First-principles data

According to GAM, Zn substituting for Al in In3AlAs2Sb2 in C2 (1 in 5) has a substitution energy of -0.2 eV.
At the PET-OMat-S (machine-learned potential) level, Cu substituting for Co (next to 6 Fe and 2 Mn) in MnFe5Co6 in C2/m (1 in 12) shows a substitution energy of 0.7 eV.